First-principles data

With r2SCAN, we obtain for BaNi₃Ge₃ (space group Pm3̄n) a volume of 20 Å³ per atom.

Calculations on SrTiGeO₅ (space group Cc) with r2SCAN yield an elastic shear modulus of 47 GPa and a Young's modulus of 125 GPa.

With r2SCAN, we obtain for NaCo2Se2 (space group I4/mmm) a total magnetic moment per atom of 0.0 μ_B/atom.

With r2SCAN, we obtain for LiSn₂Te₃ (space group C2/c) a volume of 29 Å³ per atom.

With G0W0 with the Bethe-Salpeter equation (from r2SCAN), we obtain for potassium tetraperoxotantalate(V) (space group I4̄2m) a lowest direct excitonic transition energy from G₀W₀ and the Bethe–Salpeter equation of 4.01 eV and a calculated Eb of the optical-gap exciton of 2.99 eV.

Calculations on Cr₂As (space group P4/nmm) with PBE yield a total magnetic moment per atom of 0.0 μ_B/atom.

With r2SCAN+rVV10, we obtain for BaThAs2 (space group Fd-3m) a D_calc of 6.82 g/cc and a cohesive energy per atom of 5.25 eV/atom.

Calculations on KNaIn₂Te₄ (space group I4̄) with HSE06 yield a calculated band gap Eg of 1.7 eV.